Simulation summary

CuCs₂BrCl₆ (#139)
functional: PET-OMAD-S (machine-learned potential)
bulk modulus: 15 GPa

Ni₂Pd₃Co₂ (#160)
functional: EAM (force field)
bulk modulus: 169 GPa

Mo₂Zr₃HfSi₄ (#38)
functional: GGA-PBEsol
bulk modulus: 178 GPa

CuAg₃ (#187)
functional: PET-OMAD-S (machine-learned potential)
bulk modulus: 121 GPa

RhPdLa₂ (#6)
functional: GGA-PBEsol
bulk modulus: 82 GPa

SrSiAs2 (I-42d)
functional: GGA-PBEsol
bulk modulus: 49 GPa

AuSc₂Mg (#123)
functional: PET-MAD-S 1.6 (machine-learned potential)
bulk modulus: 76 GPa

NiPd₅ (#12)
functional: r²SCAN
bulk modulus: 181 GPa

Mg2RhAl3 (R-3m)
functional: HSE06
bulk modulus: 98 GPa

AuPt₂Ru (#166)
functional: GGA-PBEsol
bulk modulus: 260 GPa

CrTaP (#189)
functional: GGA-PBEsol
bulk modulus: 265 GPa

ZrAg₃KS₄ (#215)
functional: r²SCAN
bulk modulus: 35 GPa

Co₃Sc₆As₂P (#5)
functional: GGA-PBEsol
bulk modulus: 113 GPa

Ni₁₀Fe₂AsP (#139)
functional: PET-OMat-S (machine-learned potential)
bulk modulus: 182 GPa

Ga₃Co₄Cr (#123)
functional: MACE-MPA-0 (machine-learned potential)
bulk modulus: 170 GPa

ordered Ta₀.₂₅Nb₀.₇₅Mo (#10)
functional: PET-OMat-S (machine-learned potential)
bulk modulus: 213 GPa

ZnAg₄Au₅ (#123)
functional: SevenNet-0 (machine-learned potential)
bulk modulus: 106 GPa

ZrBa₆O₈ (#225)
functional: GGA-PBEsol
bulk modulus: 82 GPa

SnTi₂PbO₆ (#38)
functional: MACE-MPA-0 (machine-learned potential)
remark: doubtful: it relaxed to a cell whose proportions differ from the given one's by over 8%
bulk modulus: 69 GPa

ordered Mo₀.₇₅W₀.₂₅ (#225)
functional: SG4
bulk modulus: 292 GPa

Al₇Co (#10)
functional: SevenNet-l3i5 (machine-learned potential)
bulk modulus: 85 GPa

Ca₂GeO₄ (#70)
functional: SevenNet-0 (machine-learned potential)
bulk modulus: 92 GPa

ScKTe₄ (#125)
functional: HSE06
bulk modulus: 31 GPa

RhTa (#123)
functional: GGA-PBEsol
bulk modulus: 262 GPa

Al₂Ag₃Sr (#191)
functional: GGA-PBEsol
bulk modulus: 77 GPa

Co₃Mn₂Si (#65)
functional: GGA-PBEsol
bulk modulus: 232 GPa

SnFrAs (#186)
functional: PET-MAD-S 1.6+D3(BJ) (machine-learned potential)
bulk modulus: 29 GPa

VTi₂Si₃ (#38)
functional: PET-MAD-S 1.6 (machine-learned potential)
bulk modulus: 143 GPa

Sn₂Ni₄YLa (#187)
functional: GGA-PBEsol
bulk modulus: 93 GPa

Rh4Ni2In2BC (I4/mmm)
functional: GGA-PBEsol
bulk modulus: 219 GPa

stannite HgCu₂GeTe₄
functional: SevenNet-l3i5 (machine-learned potential)
bulk modulus: 45 GPa

CoIn₃Au₂Ni₁₀ (#47)
functional: PET-OMat-S (machine-learned potential)
bulk modulus: 155 GPa